Calculated properties

Compound & Space group & Functional & Result \\
\hline
monoclinic HfTiN2 & Cm & SevenNet-0 (machine-learned potential) & shear modulus (Hill average) 110.5 GPa; Young's modulus (Hill average) 293.8 GPa; highest zone-centre vibration of the computed cell 573.0 cm⁻¹; energy relative to the C2/m order 3.085 meV/atom; Poisson's ratio (Hill average) 0.329; longitudinal speed of sound in a polycrystal 6.641 km/s \\
AuScTe2 & R3m & PET-OMat-S (machine-learned potential) & shear modulus (Hill average) 3.96 GPa; Young's modulus (Hill average) 10.80 GPa; elastic constant C11 39.74 GPa; elastic constant C12 28.99 GPa; elastic constant C13 3.76 GPa; elastic constant C33 9.48 GPa \\